Computed values

## Ce5Sn3 (P63/mcm)
r2SCAN results
site moments (Sn): -0.10 μB